DFT results

Within r2SCAN, an In atom (bonded to 5 O; 3.85 Å from the defect) at an O vacancy holding one H (charge +1; as H on metal; the missing O was bonded to 1 Ga and 2 Zn; nearest metals Ga at 1.6 Å, Zn at 2.0 Å, Zn at 2.1 Å, Zn at 3.4 Å and Ga at 3.6 Å) in InGaZnO$_{4}$ (amorphous, low density, 5.24 g/cm³) (remark: not checked against measurements; a learned potential made the glass; without the cell's charged background, about 0.2 eV higher per unit of positive charge; with the core hole its sign may differ) is found to have an initial-state In 1s binding-energy shift (relative to its element's mean in the defect-free film) of -0.26 eV and an initial-state In 1s binding-energy shift (relative to the same atom without the defect) of 0.08 eV. An In atom (bonded to 6 O; 3.84 Å from the defect) at an O vacancy (charge 0; the missing O was bonded to 1 In, 1 Ga and 1 Zn; nearest metals Zn at 1.5 Å, Ga at 1.7 Å, In at 2.7 Å, Zn at 3.2 Å and Zn at 3.4 Å) in amorphous 5:1:6 indium-gallium-zinc oxide was studied in r2SCAN (remark: not checked against measurements; a learned potential made the glass; it may ionize in a larger cell; with the core hole its sign may differ), where its initial-state In 1s binding-energy shift (relative to its element's mean in the defect-free film) equals 0.07 eV and its initial-state In 1s binding-energy shift (relative to the same atom without the defect) equals -0.25 eV. An In atom (bonded to 6 O; 2.62 Å from the defect) at interstitial H (charge +1; as a hydroxyl; nearest metals Zn at 2.3 Å, Zn at 2.5 Å, Zn at 2.5 Å, In at 2.6 Å and In at 2.7 Å) in amorphous In-Ga-Zn oxide (In:Ga:Zn = 3:1:2) was studied in r2SCAN (remark: not checked against measurements; a learned potential made the glass; without the cell's charged background, about 0.2 eV higher per unit of positive charge; with the core hole its sign may differ), where its initial-state In 1s binding-energy shift (relative to its element's mean in the defect-free film) equals 0.20 eV and its initial-state In 1s binding-energy shift (relative to the same atom without the defect) equals 0.18 eV. An In atom (neighbours O at 2.10, 2.14, 2.14 and 2.21 Å; H at 1.80 Å; nearest metal In at 3.32 Å; 1.8 Å from the defect) at an O vacancy holding one H (charge -1; as H on metal; the missing O was bonded to 4 In; nearest metals In at 1.7 Å, In at 1.9 Å, In at 2.2 Å, In at 3.1 Å and In at 3.7 Å) in amorphous 10:1:1 indium-gallium-zinc oxide was studied in r2SCAN (remark: not checked against measurements; a learned potential made the glass; it may ionize in a larger cell; metals trap two of the electrons, and in HSE06 such forms are almost never as stable as charge +1; without the cell's charged background, about 0.2 eV higher per unit of positive charge; with the core hole its sign may differ), where its initial-state In 1s binding-energy shift (relative to its element's mean in the defect-free film) equals 0.33 eV and its initial-state In 1s binding-energy shift (relative to the same atom without the defect) equals -0.03 eV. Within r2SCAN, an In atom (bonded to 6 O; 3.78 Å from the defect) at an O vacancy holding two H (charge +2; as one H on metal and a hydroxyl; the missing O was bonded to 4 In; nearest metals In at 2.0 Å, In at 2.1 Å, In at 2.7 Å, In at 2.8 Å and In at 3.8 Å) in am-In$_{2}$O$_{3}$ (remark: not checked against measurements; a learned potential made the glass; without the cell's charged background, about 0.2 eV higher per unit of positive charge; with the core hole its sign may differ) is found to have an initial-state In 1s binding-energy shift (relative to its element's mean in the defect-free film) of -0.24 eV and an initial-state In 1s binding-energy shift (relative to the same atom without the defect) of 0.10 eV. An In atom (bonded to 5 O; 3.78 Å from the defect) at interstitial H (charge +1; as a hydroxyl; nearest metals Zn at 2.5 Å, Zn at 2.6 Å, Zn at 2.6 Å, Zn at 2.7 Å and Zn at 2.7 Å) in a-In-Zn-O (cation ratio In:Zn = 1:1) was studied in r2SCAN (remark: not checked against measurements; a learned potential made the glass; the structure isn't a minimum in HSE06; includes a lasting rearrangement of the glass; without the cell's charged background, about 0.2 eV higher per unit of positive charge; with the core hole its sign may differ), where its initial-state In 1s binding-energy shift (relative to its element's mean in the defect-free film) equals -0.20 eV and its initial-state In 1s binding-energy shift (relative to the same atom without the defect) equals 0.05 eV. An In atom (bonded to 5 O; to 6 O without the defect; 2.45 Å from the defect) at an O vacancy (charge +2; the missing O was bonded to 2 In and 1 Zn; nearest metals In at 2.5 Å, In at 2.5 Å, Zn at 2.6 Å, Ga at 2.7 Å and Ga at 3.4 Å) in amorphous 2:1:1 indium-gallium-zinc oxide was studied in r2SCAN (remark: not checked against measurements; a learned potential made the glass; without the cell's charged background, about 0.2 eV higher per unit of positive charge; with the core hole its sign may differ), where its initial-state In 1s binding-energy shift (relative to its element's mean in the defect-free film) equals -0.03 eV and its initial-state In 1s binding-energy shift (relative to the same atom without the defect) equals 0.34 eV. An In atom (bonded to 5 O; 3.45 Å from the defect) at interstitial H (charge -1; as H on metal; nearest metals In at 1.8 Å, Ga at 2.0 Å, Ga at 2.6 Å, Zn at 2.8 Å and In at 3.4 Å) in amorphous 5:1:3 indium-gallium-zinc oxide was studied in r2SCAN (remark: not checked against measurements; a learned potential made the glass; usually not the lowest form at this charge; without the cell's charged background, about 0.2 eV higher per unit of positive charge; with the core hole its sign may differ), where its initial-state In 1s binding-energy shift (relative to its element's mean in the defect-free film) equals 0.14 eV and its initial-state In 1s binding-energy shift (relative to the same atom without the defect) equals -0.02 eV. An In atom (bonded to 6 O and 1 H; to 6 O without the defect; 2.22 Å from the defect) at interstitial H (charge -1; as H on metal; nearest metals In at 1.8 Å, In at 2.2 Å, Ga at 2.3 Å, In at 2.6 Å and Ga at 3.5 Å) in a-In-Ga-O (cation ratio In:Ga = 2:1) was studied in r2SCAN (remark: not checked against measurements; a learned potential made the glass; usually not the lowest form at this charge; without the cell's charged background, about 0.2 eV higher per unit of positive charge; with the core hole its sign may differ), where its initial-state In 1s binding-energy shift (relative to its element's mean in the defect-free film) equals 0.63 eV and its initial-state In 1s binding-energy shift (relative to the same atom without the defect) equals 0.07 eV. An In atom (bonded to 5 O; 3.47 Å from the defect) at an O vacancy (charge +2; the missing O was bonded to 2 In and 2 Zn; nearest metals In at 2.2 Å, Zn at 2.3 Å, Zn at 2.4 Å, In at 2.5 Å and In at 3.4 Å) in amorphous 4:2:3 indium-gallium-zinc oxide was studied in r2SCAN (remark: not checked against measurements; a learned potential made the glass; without the cell's charged background, about 0.2 eV higher per unit of positive charge; with the core hole its sign may differ), where its initial-state In 1s binding-energy shift (relative to its element's mean in the defect-free film) equals 0.20 eV and its initial-state In 1s binding-energy shift (relative to the same atom without the defect) equals 0.24 eV. Within r2SCAN, an In atom (bonded to 5 O; to 6 O without the defect; 3.56 Å from the defect) at an O vacancy holding two H (charge 0; as two H on metals; the missing O was bonded to 4 Ga; nearest metals Ga at 1.6 Å, Ga at 2.1 Å, Ga at 2.3 Å, Ga at 2.3 Å and Ga at 3.2 Å) in amorphous In-Ga oxide (In:Ga = 1:2) (remark: not checked against measurements; a learned potential made the glass; with the core hole its sign may differ) is found to have an initial-state In 1s binding-energy shift (relative to its element's mean in the defect-free film) of 0.23 eV and an initial-state In 1s binding-energy shift (relative to the same atom without the defect) of -0.13 eV. Within r2SCAN, an In atom (bonded to 6 O; 3.73 Å from the defect) at an O vacancy holding one H (charge +1; as H on metal; the missing O was bonded to 3 In; nearest metals In at 2.0 Å, In at 2.1 Å, In at 2.2 Å, In at 3.7 Å and In at 3.7 Å) in a-In-Ga-O (cation ratio In:Ga = 3:1) (remark: not checked against measurements; a learned potential made the glass; without the cell's charged background, about 0.2 eV higher per unit of positive charge; with the core hole its sign may differ) is found to have an initial-state In 1s binding-energy shift (relative to its element's mean in the defect-free film) of 0.10 eV and an initial-state In 1s binding-energy shift (relative to the same atom without the defect) of 0.09 eV. Within r2SCAN, an In atom (bonded to 5 O; 3.21 Å from the defect) at interstitial H (charge -1; as a hydroxyl; nearest metals In at 2.6 Å, In at 2.6 Å, In at 3.2 Å, Ga at 3.3 Å and Zn at 3.7 Å) in amorphous 3:1:1 indium-gallium-zinc oxide (remark: not checked against measurements; a learned potential made the glass; metals trap two of the electrons, and in HSE06 such forms are almost never as stable as charge +1; without the cell's charged background, about 0.2 eV higher per unit of positive charge; with the core hole its sign may differ) is found to have an initial-state In 1s binding-energy shift (relative to its element's mean in the defect-free film) of 0.27 eV and an initial-state In 1s binding-energy shift (relative to the same atom without the defect) of 0.14 eV. An In atom (bonded to 4 O and 1 H; to 4 O without the defect; 1.92 Å from the defect) at interstitial H (charge -1; as H on metal; nearest metals In at 1.9 Å, In at 1.9 Å, Zn at 2.8 Å, Zn at 2.9 Å and In at 3.1 Å) in amorphous In-Zn oxide (In:Zn = 5:1) was studied in r2SCAN (remark: not checked against measurements; a learned potential made the glass; usually not the lowest form at this charge; includes a lasting rearrangement of the glass; without the cell's charged background, about 0.2 eV higher per unit of positive charge; with the core hole its sign may differ), where its initial-state In 1s binding-energy shift (relative to its element's mean in the defect-free film) equals 0.07 eV and its initial-state In 1s binding-energy shift (relative to the same atom without the defect) equals -0.08 eV. Within r2SCAN, an In atom (bonded to 5 O; 3.83 Å from the defect) at an O vacancy holding one H (charge +1; as H on metal; the missing O was bonded to 2 In and 2 Zn; nearest metals In at 2.1 Å, Zn at 2.2 Å, In at 2.5 Å, Zn at 2.7 Å and Zn at 2.7 Å) in a-In-Zn-O (cation ratio In:Zn = 1:3) (remark: not checked against measurements; a learned potential made the glass; without the cell's charged background, about 0.2 eV higher per unit of positive charge; with the core hole its sign may differ) is found to have an initial-state In 1s binding-energy shift (relative to its element's mean in the defect-free film) of 0.17 eV and an initial-state In 1s binding-energy shift (relative to the same atom without the defect) of 0.06 eV. An In atom (bonded to 5 O; 2.86 Å from the defect) at interstitial H (charge -1; as a hydroxyl; nearest metals Zn at 2.2 Å, Zn at 2.4 Å, Zn at 2.4 Å, Ga at 2.6 Å and In at 2.9 Å) in amorphous In-Ga-Zn oxide (In:Ga:Zn = 1:1:4) was studied in r2SCAN (remark: not checked against measurements; a learned potential made the glass; it may ionize in a larger cell; metals trap two of the electrons, and in HSE06 such forms are almost never as stable as charge +1; without the cell's charged background, about 0.2 eV higher per unit of positive charge; with the core hole its sign may differ), where its initial-state In 1s binding-energy shift (relative to its element's mean in the defect-free film) equals -0.44 eV and its initial-state In 1s binding-energy shift (relative to the same atom without the defect) equals -0.03 eV.